DFT results

Q: What does PET-MAD-S 1.6 (machine-learned potential) give for rhombohedral SiSb₃ (R3̄m)?
A: The formation energy from the elements is 0.22 eV/atom.

Q: What does GGA-PBEsol give for Sr2UZnO6 (Fm-3m) (remark: doubtful)?
A: The hole effective mass (harmonic mean over directions) is 1.265 m_0.

Task: estimate the MACE-MPA-0 (machine-learned potential) result for tetragonal CuNi₅Zn₂ (I4/mmm).
Answer: formation energy from the elements -0.11 eV/atom

Q: What does r²SCAN give for B2 TiAu (pressure: 7.5 GPa) (remark: doubtful)?
A: The total magnetic moment per atom is 0.54 Bohr magnetons per atom.

Q: What does OFR2 give for tetragonal TiIr (P4/mmm) (-2.4% axial strain along [001] at fixed cross-section)?
A: The electronic density of states near the Fermi level (within about 0.2 eV) is 0.922 states/eV per atom, the Fermi velocity averaged over the Fermi surface is 4.298 10⁵ m/s and the uniaxial stress (tension positive) is -9.024 GPa.

Task: estimate the HSE result for Li4Sr4As3P (Pm) (at 3 GPa).
Answer: effective mass of electrons 0.47 m_0

Task: estimate the sX-LDA result for triclinic Ag₄In₄Se₅S₃ (P1) (-1% biaxial strain parallel to (001)).
Answer: calculated direct gap E_g,dir 1.175 eV

Q: What does GGA-PBEsol give for AgBGe4N4 (P-43m)?
A: The effective mass of electrons is 0.55 m_0.